Within PET-MAD-S 1.6 (machine-learned potential), SnTa8 (I4/mmm) is found to have an arithmetic mean of the Voigt and Reuss shear moduli of 32.76 GPa, a VRH Young's modulus of 91.58 GPa, an elastic constant C11 of 168.2 GPa, an elastic constant C12 of 150.1 GPa, an elastic constant C13 of 128.1 GPa and an elastic constant C33 of 192.9 GPa.

Within PET-OMat-S (machine-learned potential), Zn4Au3InNi8 (Immm) is found to have an arithmetic mean of the Voigt and Reuss shear moduli of 48.11 GPa, a VRH Young's modulus of 130.3 GPa, a highest phonon frequency at q = 0 for the cell used in the calculation of 244.4 cm^-1, a Poisson's ratio from the Hill-averaged bulk and shear moduli of 0.354, a vL (polycrystal) of 4.367 km s⁻¹ and an aggregate shear-wave velocity VS of 2.077 km s⁻¹.

Within Stillinger-Weber (force field), Cd6S5Te (C2) is found to have an arithmetic mean of the Voigt and Reuss shear moduli of 36.29 GPa, a VRH Young's modulus of 89.96 GPa, a Poisson's ratio from the Hill-averaged bulk and shear moduli of 0.239, a vL (polycrystal) of 4.566 km s⁻¹, an aggregate shear-wave velocity VS of 2.673 km s⁻¹ and a Debye temperature derived from elastic moduli of 297.0 K.

Within PET-MAD-S 1.6 (machine-learned potential), CaAsSe3 (P1) is found to have an arithmetic mean of the Voigt and Reuss shear moduli of 10.93 GPa, a VRH Young's modulus of 28.19 GPa and a Poisson's ratio from the Hill-averaged bulk and shear moduli of 0.289.

Within PET-OMat-S (machine-learned potential), ordered LiBa0.5Sr0.5Bi (C2/m) is found to have an arithmetic mean of the Voigt and Reuss shear moduli of 18.99 GPa, a VRH Young's modulus of 45.92 GPa, a Poisson's ratio from the Hill-averaged bulk and shear moduli of 0.209, a vL (polycrystal) of 3.008 km s⁻¹, an aggregate shear-wave velocity VS of 1.825 km s⁻¹ and a Debye temperature derived from elastic moduli of 189.3 K.

Within r²SCAN, PbSnCd2P4 (I-4) is found to have an arithmetic mean of the Voigt and Reuss shear moduli of 29.05 GPa, a VRH Young's modulus of 75.13 GPa, a CdSnP2–CdPbP2 mixing energy (I-42d endmembers as reference) of 0.752 meV per atom, a Poisson's ratio from the Hill-averaged bulk and shear moduli of 0.293, a vL (polycrystal) of 4.316 km s⁻¹ and an aggregate shear-wave velocity VS of 2.335 km s⁻¹.

Ga3AlMn3YO12 (R-3) was studied in SevenNet-0 (machine-learned potential) (remark: not the ground state), where its arithmetic mean of the Voigt and Reuss shear moduli equals 88.86 GPa, its VRH Young's modulus equals 229.0 GPa, its highest phonon frequency at q = 0 for the cell used in the calculation equals 603.5 cm^-1, its YMn3Al4O12–YMn3Ga4O12 mixing energy (Im-3 endmembers as reference) equals 1.117 meV per atom, its Poisson's ratio from the Hill-averaged bulk and shear moduli equals 0.289 and its vL (polycrystal) equals 7.321 km s⁻¹.

Within GFN1-xTB (tight binding), VTiN2 (P4/mmm) is found to have an arithmetic mean of the Voigt and Reuss shear moduli of 76.66 GPa, a VRH Young's modulus of 204.8 GPa, a TiN–VN mixing energy (Fm-3m endmembers as reference) of -200.1 meV per atom, a Poisson's ratio from the Hill-averaged bulk and shear moduli of 0.336, a vL (polycrystal) of 6.989 km s⁻¹ and an aggregate shear-wave velocity VS of 3.476 km s⁻¹.